| Crystal | Space group | System | observed | Theory | Remark | Result |
|---|---|---|---|---|---|---|
| GdCoPb$_{2}$Si | Fmm2, No. 42 | - | - | PET-OMat-S (machine-learned potential) | - | bulk modulus 71 GPa |
| Mo$_{2}$RuSe$_{4}$ | P$\bar{1}$, No. 2 | Nb$_{Mo}$ (site 1 of 2), on 1 of 8 sublattice sites | undoped Mo2RuSe4 (Chevrel phase, R-3): band gap 1.3 eV | HSE06 | - | computed widest gap near the Fermi level 0.899 eV; computed gap between filled and empty levels 0.000 eV |
| LuCo2Ge2 | I4/mmm | Ta substituting for Lu, 1 in 5 | - | r²SCAN | - | substitution energy 2.7 eV |
| Pd4Cu3InSn | Cm | - | - | PBEsol | - | bulk modulus 162 GPa |
| Ni3GeSi | P-6m2 | - | - | SevenNet-0 (machine-learned potential) | without LO-TO splitting | highest zone-center phonon 393 cm-1 |
| Mg$_{6}$PtAg$_{2}$ | P$\bar{3}$m1, No. 164 | (10$\bar{1}$1) face, 14.7 Å thick | - | mBEEF | - | work function 3.5 eV |
| Ta2GaC MAX phase | P63/mmc | In substituting for Ga, 1 in 8 | - | r²SCAN | - | lattice constant a 3.109 Å; lattice constant c 13.70 Å; mean distance from the doped site to its 12 nearest neighbours 2.996 Å; change in volume per atom 1.224 % |
| TaMoN | P4/nmm, No. 129 | Mg$_{Mo}$, on 1 of 8 sublattice sites | - | HSE06 | - | density of states within about 0.4 eV of the Fermi level 0.246 states/eV per atom |
| Zn3Se2Te | P3m1 | neutral O interstitial, 48-atom cell | - | rev-vdW-DF2 | - | computed widest gap near the Fermi level 0.482 eV; computed gap between filled and empty levels 0.482 eV |
| MgPtPdGe | F$\bar{4}$3m, No. 216 | (110) face, 8.8 Å thick | - | HSE06 | - | density of states within about 0.2 eV of the Fermi level 0.287 states/eV per atom |
| Ga$_{5}$AlSb$_{6}$ | Pm, No. 6 | neutral Al$_{Ga}$ (site 4 of 5), calculated in a cell of 24 atoms | - | PBEsol | - | computed widest gap near the Fermi level 0.255 eV; computed gap between filled and empty levels 0.255 eV |
| AgCu$_{2}$Ga$_{2}$ | P4/mbm, No. 127 | Pt$_{Cu}$, on 1 of 12 sublattice sites | - | BEEF-vdW | - | density of states within about 0.4 eV of the Fermi level 0.227 states/eV per atom |
| Y$_{6}$GaAs$_{2}$ | P$\bar{6}$2m, No. 189 | (10$\bar{1}$0) face, 6.8 Å thick | - | PBEsol | - | surface energy 0.9 J/m2 |
| In$_{4}$S$_{3}$Se$_{2}$Te | Cm, No. 8 | As$_{Se}$ (site 1 of 2), on 1 of 6 sublattice sites | - | MS1 | - | density of states within about 0.4 eV of the Fermi level 0.253 states/eV per atom |
| Ca$_{4}$Cu | P$\bar{1}$, No. 2 | neutral B$_{i}$, 30-atom host supercell, Cu-rich regime | - | vdW-DF-cx | doubtful: it includes the strain energy of another functional's geometry | formation energy 0.7 eV |
| K2NiF4-type Ca$_{2}$SiO$_{4}$ | I4/mmm, No. 139 | Ga$_{Si}$, on 1 of 5 sublattice sites | - | r²SCAN | - | lattice constant a 3.613 Å; lattice constant c 11.69 Å; mean distance from the doped site to its 6 nearest neighbours 1.931 Å; change in volume per atom 3.062 % |